NbNi2Si2 (I4/mmm) (compare: mixture) was studied in BEEF-vdW against the same mixture, where its energy in BEEF-vdW above the mixture of its competing phases equals 51 meV per atom.

Within BEEF-vdW against the same mixture, BaPa2O6 (#123) (compare: mixture) is found to have an energy in BEEF-vdW above the mixture of its competing phases of -1 meV per atom.